{"compound": "K1 Nb7 O19 Pd1", "space_group": "Pc, monoclinic", "method": "DFT-r2SCAN", "calculated Eg^dir [eV]": 1.48}
{"compound": "La2 Se3", "space_group": "Pnma, orthorhombic", "observed": "La2 Se3 (I-43d): band gap 2.3 eV", "method": "DFT-HSE06", "calculated Eg^dir [eV]": 1.30, "calculated E_gap with SO coupling [eV]": 1.15}
{"compound": "CdSiP2", "space_group": "I-42d", "observed": "smallest direct gap 2.75 eV (chalcopyrite, 300 K, A, B, C transitions unresolved, electroreflectance), density 4 g/cm³ (chalcopyrite)", "method": "DFT-HSE06", "calculated Eg^dir [eV]": 2.02, "crystal density [g/cm^3]": 3.96, "decomposition energy (negative if stable) [meV per atom]": -102}
{"compound": "Al1 Cu1 P4 Sn2", "space_group": "I-4, tetragonal", "method": "DFT-HSE06", "calculated Eg^dir [eV]": 1.47, "calculated E_gap with SO coupling [eV]": 1.45}
{"compound": "Al1 Cs4 In3 P8 Si2", "space_group": "I222, orthorhombic", "method": "DFT-HSE06", "calculated Eg^dir [eV]": 2.40}
{"compound": "Na3 Se4 V1", "space_group": "R3c, rhombohedral", "method": "DFT-HSE06", "calculated Eg^dir [eV]": 1.47}
{"compound": "H4 Rb2 Zn1", "space_group": "Pnma, orthorhombic", "method": "DFT-HSE06", "calculated Eg^dir [eV]": 5.23, "calculated E_gap with SO coupling [eV]": 5.19}
{"compound": "B3 O8 Tc1", "space_group": "P21, monoclinic", "method": "DFT-HSE06", "calculated Eg^dir [eV]": 3.92}
{"compound": "Ir1 N1 Na2", "space_group": "P3121, trigonal", "method": "r2SCANh", "calculated Eg^dir [eV]": 1.96, "calculated E_gap with SO coupling [eV]": 1.62, "crystal density [g/cm^3]": 6.70, "decomposition energy (negative if stable) [meV per atom]": 65}
{"compound": "Ca10Ti9H4O26", "space_group": "Pm", "method": "r2SCANh", "calculated Eg^dir [eV]": 3.14, "crystal density [g/cm^3]": 3.73, "decomposition energy (negative if stable) [meV per atom]": 39}
{"compound": "Ba6 O25 Sr4 V6", "space_group": "P3, trigonal", "method": "DFT-HSE06", "calculated Eg^dir [eV]": 3.84}
{"compound": "Sr2AlCrO5", "space_group": "Ima2", "method": "DFT-HSE06", "calculated Eg^dir [eV]": 4.18}
{"compound": "Al1 As7 In6", "space_group": "R3, rhombohedral", "method": "DFT-HSE06", "calculated Eg^dir [eV]": 0.77, "calculated E_gap with SO coupling [eV]": 0.64}
{"compound": "MgHfN2", "space_group": "I41/amd", "method": "DFT-HSE06", "calculated Eg^dir [eV]": 1.78}
{"compound": "Bi2Sn2O7", "space_group": "Cc", "observed": "Bi2Sn2O7 (phase not stated): optical gap 2.75 eV (Tauc plot, hydrothermal powder, UV-vis diffuse reflectance)", "method": "DFT-HSE06", "calculated Eg^dir [eV]": 3.77, "calculated E_gap with SO coupling [eV]": 3.35}
{"compound": "Mg1 S2 Zn1", "space_group": "P-4m2, tetragonal", "method": "DFT-HSE06", "calculated Eg^dir [eV]": 3.81}
{"compound": "Al14 Ca12 O33", "space_group": "P1, triclinic", "observed": "Al14 Ca12 O33 (I-43d): band gap 6.5 eV (undoped insulator, to cage conduction band)", "method": "DFT-HSE06", "calculated Eg^dir [eV]": 4.26}
{"compound": "Bi3Ga5O12", "space_group": "Ia-3d", "method": "DFT-r2SCAN", "calculated Eg^dir [eV]": 3.81}
{"compound": "Bi7MoO8(NO3)8", "space_group": "Cm", "method": "DFT-HSE06", "calculated Eg^dir [eV]": 1.33}
{"compound": "As3 Cs1 O6", "space_group": "P21, monoclinic", "method": "HSEsol", "calculated Eg^dir [eV]": 5.27, "calculated E_gap with SO coupling [eV]": 5.04, "crystal density [g/cm^3]": 3.85, "decomposition energy (negative if stable) [meV per atom]": 21}
{"compound": "N2 O6 Ra1", "space_group": "R-3m, rhombohedral", "system": "spin-unpolarized", "method": "r2SCAN+rVV10", "calculated Eg^dir [eV]": 3.32}
{"compound": "Ge1 Li2 S4 Zn1", "space_group": "Pmn21, orthorhombic", "observed": "Ge1 Li2 S4 Zn1 (α, orthorhombic): density 2.922 g/cm³ (X-ray density); Ge1 Li2 S4 Zn1 (β, monoclinic, Pc): band gap 3.49 eV", "method": "DFT-HSE06", "calculated Eg^dir [eV]": 3.44, "calculated E_gap with SO coupling [eV]": 3.43, "crystal density [g/cm^3]": 2.91, "decomposition energy (negative if stable) [meV per atom]": 9}
{"compound": "Br4 Mg1 Rb2", "space_group": "I4/mmm, tetragonal", "method": "DFT-HSE06", "calculated Eg^dir [eV]": 5.29}
{"compound": "SrHfTeO6", "space_group": "P312", "method": "PBE0", "calculated Eg^dir [eV]": 5.59, "calculated E_gap with SO coupling [eV]": 5.45, "crystal density [g/cm^3]": 6.11}